DFT-r2SCAN run on RhPO4 (Imma), (310) surface (remark: may be polar) finished: surface energy σ = 1.2 J/m^2
DFT-r2SCAN run on ReB2-type RuB2 (P63/mmc) finished: ΔH_f = -0.3 eV/atom
r2SCAN+rVV10 run on Ac2O3 (Ia-3) finished: theoretical E_gap = 2.9 eV
DFT-r2SCAN run on strontium aluminum silicide Sr3Al10Si2 (C2/m, monoclinic) finished: net spin moment = 0.0 μB per atom